transition-state theory on HSE06-D3(BJ)//r2SCAN+rVV10 run on amorphous SiO₂ surface with an OH density of 4.1 nm⁻², ZrCl4 adsorbed, 1.45 nm² cell, gas at 10 Pa (remark: not checked against measurements; one patch of a glass that a learned potential made; the slab has a lower form) finished: log10(equilibrium coverage) of the molecularly adsorbed species at 250 °C, as a fraction of sites and with reactions neglected = -1.3
transition-state theory on rev-vdW-DF2//r2SCAN+rVV10 run on amorphous HfO2 with 6.7 OH per nm², CF3C2H4SH adsorbed, 1.19 nm² cell, gas at 10 Pa (remark: not checked against measurements; one patch of a glass that a learned potential made) finished: log10(equilibrium coverage) of the molecularly adsorbed species at 250 °C, as a fraction of sites and with reactions neglected = -6.6
transition-state theory on r2SCAN+rVV10 run on amorphous Si₃N₄, surface groups: 4.3 NH₂/nm² + 4.3 NH/nm², RuO4 adsorbed on a full inhibitor layer of CF3COOH (bound by CF3COOH + NH2* → C2O2F3* + NH3; 3.4 per nm²), less one molecule per cell,, 1.16 nm² cell, gas at 10 Pa (remark: not checked against measurements; one patch of a glass that a learned potential made; the slab has a lower form; with estimated vibrations) finished: log10(equilibrium coverage) of the molecularly adsorbed species at 250 °C, as a fraction of sites and with reactions neglected = -6.3
transition-state theory on rev-vdW-DF2//r2SCAN+rVV10 run on clean (0001) facet of Ru, tetrakis(dimethylamido)hafnium adsorbed on a full inhibitor layer of trichloro(propyl)silane (bound by Si(nPr)Cl3 → SiC3H7Cl* + 2 Cl*; 1.3 per nm²), less one molecule per cell,, 1.57 nm² cell, gas at 10 Pa (remark: not checked against measurements; the inhibitors move aside, over an unknown barrier; with estimated vibrations) finished: log10(equilibrium coverage) of the molecularly adsorbed species at 250 °C, as a fraction of sites and with reactions neglected = 0.0
transition-state theory on ωB97M-V//r2SCAN+rVV10 run on amorphous Al₂O₃ surface with an OH density of 7.2 nm⁻², Mo(CO)6 adsorbed on a full inhibitor layer of bis(dimethylamino)dimethylsilane (bound by SiMe2(NMe2)2 + H* → SiC4H12N* + C2H7N; 1.8 per nm²), 1.11 nm² cell, gas at 10 Pa (remark: not checked against measurements; one patch of a glass that a learned potential made; the slab has a lower form; with estimated vibrations) finished: log10(equilibrium coverage) of the molecularly adsorbed species at 250 °C, as a fraction of sites and with reactions neglected = -7.8
transition-state theory on r2SCAN+rVV10 run on bare TiN(100), tricarbonyl(2,3-dimethylbutadiene)ruthenium adsorbed on a full inhibitor layer of trimethoxy(propyl)silane (bound by Si(nPr)(OMe)3 → SiC5H13O2* + CH3O*; 1.7 per nm²), 1.78 nm² cell, gas at 10 Pa (remark: not checked against measurements; its electronic state is in doubt; with estimated vibrations) finished: log10(equilibrium coverage) of the molecularly adsorbed species at 250 °C, as a fraction of sites and with reactions neglected = -9.8
transition-state theory on r2SCAN+rVV10 run on clean (111) facet of Cu, (cyclopentadienyl)tris(dimethylamido)hafnium adsorbed on a full inhibitor layer of 1-hexyne (bound by BuCCH → C6H9* + ½ H2; 6.1 per nm²), less one molecule per cell,, 1.48 nm² cell, gas at 10 Pa (remark: not checked against measurements; with estimated vibrations) finished: log10(equilibrium coverage) of the molecularly adsorbed species at 250 °C, as a fraction of sites and with reactions neglected = -9.8
transition-state theory on optB88-vdW//r2SCAN+rVV10 run on clean (110) facet of W, 1,3-dimethylimidazol-2-ylidene adsorbed, 1.13 nm² cell, gas at 10 Pa (remark: not checked against measurements) finished: log10(equilibrium coverage) of the molecularly adsorbed species at 250 °C, as a fraction of sites and with reactions neglected = 0.0
transition-state theory on r2SCAN+rVV10 run on clean (110) facet of Mo, trimethylgallium adsorbed on a full inhibitor layer of aniline (bound by aniline → C6H6N* + ½ H2; 2.6 per nm²), less one molecule per cell,, 1.54 nm² cell, gas at 10 Pa (remark: not checked against measurements; with estimated vibrations) finished: log10(equilibrium coverage) of the molecularly adsorbed species at 250 °C, as a fraction of sites and with reactions neglected = 0.0
transition-state theory on rev-vdW-DF2//r2SCAN+rVV10 run on Si(110), with one H on each top Si atom, SiCl4 adsorbed, 1.25 nm² cell, gas at 10 Pa (remark: not checked against measurements) finished: log10(equilibrium coverage) of the molecularly adsorbed species at 250 °C, as a fraction of sites and with reactions neglected = -9.5